DFT results

AcUHfO6 (space group P-31c) by DFT-HSE06 => maximum magnitude of the atomic-sphere moment μ(U) 0.88 μ_B